Simulation summary

Task: estimate the PBEsol result for MgIn (Pm-3m, cubic).
Answer: density of states within about 0.4 eV of the Fermi level 0.373 states/eV per atom

Q: What does PBEsol+SOC give for Ga2AlN2As (P3m1, trigonal)?
A: The density of states within about 0.4 eV of the Fermi level is 0.160 states/eV per atom.

Task: estimate the vdW-DF2 result for TiIr3O8 (P2/m, monoclinic) (+3% uniaxial deformation along [001], cell otherwise fixed).
Answer: density of states within about 0.4 eV of the Fermi level 0.472 states/eV per atom, energy relative to the unstrained cell 8.286 meV/atom and uniaxial stress, positive in tension 7.586 GPa

Task: estimate the LDA result for GaB5N3Sb3 (P-6m2).
Answer: density of states within about 0.4 eV of the Fermi level 0.232 states/eV per atom

Q: What does PBE give for ZrNb5N6 (R32) (at 1.5 GPa)?
A: The density of states within about 0.4 eV of the Fermi level is 0.292 states/eV per atom.

Task: estimate the PBE+D3(BJ) result for WMoS4 (Pm, monoclinic) (biaxial ε∥ = -2.4%, (001) plane).
Answer: density of states within about 0.4 eV of the Fermi level 0.292 states/eV per atom, energy relative to the unstrained cell 15.45 meV/atom and mean in-plane stress, positive in tension -5.755 GPa

Task: estimate the PBE result for ZrTaWC3 (P-3m1, trigonal) (uniaxial strain ε = -0.8% along [1-100]).
Answer: density of states within about 0.4 eV of the Fermi level 0.320 states/eV per atom

Q: What does PBEsol give for NdGa3 (Pm-3m, cubic)?
A: The density of states within about 0.4 eV of the Fermi level is 1.618 states/eV per atom and the largest spin moment on one atom is 3.004 μB.